Computed values

rev-vdW-DF2 on r2SCAN+rVV10 geometries predicts that the reaction Si-N + H2S → Si-SH + H-N of one molecule with one Si-N bond in hydrogenated a-SiCN containing 39 atom % H (Si₃₆N₂₂C₂₈H₅₄ supercell) (at one reaction site screened for a low transition-state energy, with a 1.77 Å bond, first shell of attacked Si: 2 N and 2 C, of leaving N: 1 H and 2 Si at 116° and 118° from that bond) (remark: not checked against measurements; the glass is a bond-switching model) has an energy of the molecule beside the bond before it reacts (relative to the free gas and the empty glass) of -0.43 eV.
r2SCAN+rVV10 gives the reaction Si-O + NH3 → Si-NH2 + H-O of one molecule with one Si-O bond in organosilicate glass (SiCOH) with two methyl groups to three Si (modelled as Si27C18O45H54) (at one 1.61 Å bond picked as typical, with the attacked Si bonded to 4 O, and the leaving O to 2 Si at an angle of 139° to the bond) (remark: not checked against measurements; the glass is a bond-switching model) an energy of the molecule beside the bond before it reacts (relative to the free gas and the empty glass) of -0.25 eV.